Calculated properties

1. Ag3F8 (space group P21/c), (11-1) surface, ending in half a plane of F over F, Ag, half a plane of F and F: r2SCAN occupied surface-state energy referenced to the valence band top 0.17 eV, tensile surface stress τ averaged over in-plane directions 0.0 N/m
2. As1 P3 Si2 Zn2 (space group C2), O at the P position (O_P), Wyckoff 4c, x = 0.25, y = 0.76, z = 0.27: r²SCAN with HSE06 band edges free-to-bound emission linewidth at room temperature (hole capture in charge state -1) 0.45 eV
3. Y2Mo4O15 (space group P21/c), interstitial O: r²SCAN with HSE06 band edges number of unpaired spins in charge state +2 2, number of unpaired spins in charge state 0 0.00, number of unpaired spins in charge state -1 1, number of unpaired spins in charge state -2 0.00
4. anatase TiO2 (space group I4_1/amd), Mg–Nb complex (Mg_Ti–Nb_Ti): HSE06 (remark: the host may rearrange around Mg_Ti–Nb_Ti(+1)) metastable ε(+/0) − Ev 1.16 eV, metastable Ec − ε(+/0) 2.49 eV